Compound  Space group  Case  Method  Voronoi spin population of the atom [electrons]
monoclinic HfO2  P2_1/c  La–F complex (La_Hf–F_O), charge +1, spin 1/2, on the O site with 3 Hf at a mean 2.08 Å, about C1 symmetry, nucleus: Hf with 7 O at 2.02 to 2.46 Å, 2.04 Å from the atom with the most spin  DD-PBE0 on HSE06 geometries  -0.013
4H-CSi  -  substitutional Be on the C site, 4H polytype, charge -1, spin 1/2, on the quasi-cubic site of C, about Cs symmetry, nucleus: Si with 4 C at 1.89 to 1.91 Å, 3.15 Å from the atom with the most spin  DD-PBE0 on HSE06 geometries  0.004